DFT results

compound & space group & system & functional & result & expt. \\
\hline
tetragonal CaMgHf2P4 & P4/mmm & neutral Ca antisite on the Hf site, relative to the pure elements, supercell of 64 atoms & PET-OMAD-S (machine-learned potential) & formation energy 0.9 eV & - \\
trigonal ordered GaSe0.75S0.25 & P3m1 & Bi substituting for Se (site 1 of 3), +2% biaxial strain in the (0001) plane, 1/12 doping & PBE+D3(BJ) & computed ε(lowest unoccupied) − ε(highest occupied) 0.000 eV & - \\
palladium (111) surface & - & slab thickness = 11.4 Å & rSCAN & computed electronic band gap 0.0 eV & bulk Pd (Fm-3m): band gap = 0 eV (a metal, no gap) \\
tetragonal PtCuTeS & I-4m2 & - & LAK & computed electronic band gap 0.0 eV & - \\